Q: What does r2SCAN with semicore states give for an O atom (bonded to 1 In and 3 Zn at 1.94 to 2.13 Å) in amorphous 1:1:4 indium-gallium-zinc oxide (defect-free, quenched sample 1) (remark: such values missed their lab check; a learned potential made the glass)?
A: The ¹⁷O quadrupole coupling constant (C_Q) is 3.70 MHz.

Q: What does rev-vdW-DF2 give for cementite-type tricobalt carbide (remark: only collinear orders in a small cell were searched)?
A: The net magnetisation per formula unit is 2.96 μ_B and the maximum on-site magnetic moment is 1.04 μ_B.